Computed values

Calculations on Ba3PbV4O14 [P-1] with r2SCAN shifted to the HSE06 gap yield an onset of direct absorption at 1 per μm of 4.41 eV, a calculated onset above band gap of 0.01 eV, an onset of direct absorption at 10 per μm of 4.81 eV, a direct absorption at 589 nm of 0.00 per μm and an efficiency of an ideal solar cell 0.5 μm thick by direct absorption of 0.0 %.